Calculated properties

cubic TmMg (110) on top of trigonal Co2AlSi2 (11-20) / r²SCAN+rVV10 / interfacial work of separation 3.00 J/m² / shortest nearest-neighbor distance across the interface 2.45 Å / work function difference (TmMg minus Co2AlSi2) -1.22 eV
hexagonal La10Si8O3 (10-10) on top of cubic ScPd3 (111) / r²SCAN+rVV10 / interfacial work of separation 2.82 J/m² / shortest nearest-neighbor distance across the interface 2.44 Å / work function difference (La10Si8O3 minus ScPd3) -1.56 eV